Simulation summary

| compound | space group | case | functional | ionization potential [eV] |
|---|---|---|---|---|
| In₂AlN₂As | Imm2, No. 44 | (100) facet, 9.2-Å-thick slab | HSE | 5.64 |